Within r²SCAN, HfVP (Pnma) (r2SCAN structure, axes b < a < c) is found to have a specific Sharvin conductance, (001) plane of 0.352 ×10¹⁵ S/m², a specific Sharvin conductance, (100) plane of 0.367 ×10¹⁵ S/m², a specific Sharvin conductance, (010) plane of 0.310 ×10¹⁵ S/m², a specific Sharvin conductance, (110) plane of 0.322 ×10¹⁵ S/m², a specific Sharvin conductance, (101) plane of 0.359 ×10¹⁵ S/m² and a specific Sharvin conductance, (011) plane of 0.315 ×10¹⁵ S/m².
Ca₃Pd (Pnma) (r2SCAN structure, axes c < a < b) was studied in r²SCAN, where its specific Sharvin conductance, (111) plane equals 0.275 ×10¹⁵ S/m².
hexagonal close-packed Re (r2SCAN structure) was studied in r²SCAN (remark: the lattice has imaginary phonons at 295 K in one or more functionals), where its specific Sharvin conductance, (0001) plane equals 1.51 ×10¹⁵ S/m², its specific Sharvin conductance, (10-10) plane equals 1.11 ×10¹⁵ S/m², its specific Sharvin conductance, (11-20) plane equals 1.11 ×10¹⁵ S/m² and its specific Sharvin conductance, (10-11) plane equals 1.21 ×10¹⁵ S/m².
SrAl₂Ge₂ (P-3m1) (r2SCAN structure) was studied in r2SCAN + SOC (remark: its Fermi surface is small, so slight doping could change this greatly; it has a gap, or nearly one, in some functional, so may be no metal), where its specific Sharvin conductance, (0001) plane equals 0.0185 ×10¹⁵ S/m², its specific Sharvin conductance, (10-10) plane equals 0.0337 ×10¹⁵ S/m², its specific Sharvin conductance, (11-20) plane equals 0.0339 ×10¹⁵ S/m² and its specific Sharvin conductance, (10-11) plane equals 0.0321 ×10¹⁵ S/m².
LuSi (Cmcm) (r2SCAN structure, axes c < a < b) was studied in HSE06, where its specific Sharvin conductance, (001) plane equals 0.765 ×10¹⁵ S/m², its specific Sharvin conductance, (100) plane equals 0.228 ×10¹⁵ S/m², its specific Sharvin conductance, (010) plane equals 0.301 ×10¹⁵ S/m², its specific Sharvin conductance, (110) plane equals 0.244 ×10¹⁵ S/m², its specific Sharvin conductance, (101) plane equals 0.589 ×10¹⁵ S/m² and its specific Sharvin conductance, (011) plane equals 0.722 ×10¹⁵ S/m².
Within r²SCAN, HfPtAl (P-62c) (r2SCAN structure) is found to have a specific Sharvin conductance, (0001) plane of 0.387 ×10¹⁵ S/m², a specific Sharvin conductance, (10-10) plane of 0.174 ×10¹⁵ S/m², a specific Sharvin conductance, (11-20) plane of 0.178 ×10¹⁵ S/m² and a specific Sharvin conductance, (10-11) plane of 0.295 ×10¹⁵ S/m².
Within HSE06, La₄C₂Cl₅ (Immm) (r2SCAN structure, axes a < b < c) (remark: without dispersion, so weakly bound layers or chains may lie too far apart) is found to have a specific Sharvin conductance, (001) plane of 0.00997 ×10¹⁵ S/m², a specific Sharvin conductance, (100) plane of 0.214 ×10¹⁵ S/m², a specific Sharvin conductance, (010) plane of 0.0571 ×10¹⁵ S/m², a specific Sharvin conductance, (110) plane of 0.192 ×10¹⁵ S/m², a specific Sharvin conductance, (101) plane of 0.209 ×10¹⁵ S/m² and a specific Sharvin conductance, (011) plane of 0.0521 ×10¹⁵ S/m².
PbNbS₂ (P6₃/mmc) (r2SCAN structure) was studied in r²SCAN, where its specific Sharvin conductance, (0001) plane equals 0.134 ×10¹⁵ S/m², its specific Sharvin conductance, (10-10) plane equals 0.362 ×10¹⁵ S/m², its specific Sharvin conductance, (11-20) plane equals 0.344 ×10¹⁵ S/m² and its specific Sharvin conductance, (10-11) plane equals 0.365 ×10¹⁵ S/m².
Within PBEsol, TaRhGe (Pnma) (r2SCAN structure, axes b < a < c) is found to have a specific Sharvin conductance, (001) plane of 0.119 ×10¹⁵ S/m², a specific Sharvin conductance, (100) plane of 0.129 ×10¹⁵ S/m², a specific Sharvin conductance, (010) plane of 0.144 ×10¹⁵ S/m², a specific Sharvin conductance, (110) plane of 0.140 ×10¹⁵ S/m², a specific Sharvin conductance, (101) plane of 0.120 ×10¹⁵ S/m² and a specific Sharvin conductance, (011) plane of 0.139 ×10¹⁵ S/m².
ZrSn₂ (Fddd) (r2SCAN structure, axes a < b < c) was studied in r2SCAN + SOC, where its specific Sharvin conductance, (111) plane equals 0.422 ×10¹⁵ S/m².
HfWSi (Pnma) (r2SCAN structure, axes b < a < c) was studied in r²SCAN, where its specific Sharvin conductance, (001) plane equals 0.364 ×10¹⁵ S/m², its specific Sharvin conductance, (100) plane equals 0.424 ×10¹⁵ S/m², its specific Sharvin conductance, (010) plane equals 0.309 ×10¹⁵ S/m², its specific Sharvin conductance, (110) plane equals 0.330 ×10¹⁵ S/m², its specific Sharvin conductance, (101) plane equals 0.396 ×10¹⁵ S/m² and its specific Sharvin conductance, (011) plane equals 0.309 ×10¹⁵ S/m².
Within LAK, BaPdAs (P-6m2) (r2SCAN structure) (remark: without dispersion, so weakly bound layers or chains may lie too far apart) is found to have a specific Sharvin conductance, (0001) plane of 0.0985 ×10¹⁵ S/m², a specific Sharvin conductance, (10-10) plane of 0.481 ×10¹⁵ S/m², a specific Sharvin conductance, (11-20) plane of 0.489 ×10¹⁵ S/m² and a specific Sharvin conductance, (10-11) plane of 0.387 ×10¹⁵ S/m².